DFT results

Formula & Space group & Theory & Remark & E$_f$ [eV per atom] \\
\hline
monoclinic Ge$_2$Sc$_2$Te$_5$ & No. 8 & WC & doubtful: it includes the strain energy of another functional's geometry & -0.70 \\
orthorhombic LaPdIn$_2$ & No. 65 & revPBE & - & -0.60 \\